DFT results

When Fe4NiSi3 [P-31m] is calculated with DFT (r2SCAN) (remark: the magnetic order is undecided), the magnetic moment is 0.00 μB per atom.

We ran DFT (r2SCAN) on the niobium ruthenium silicide NbRuSi2 [Immm, No. 71] and found that its magnetic moment is 0.00 μB per atom.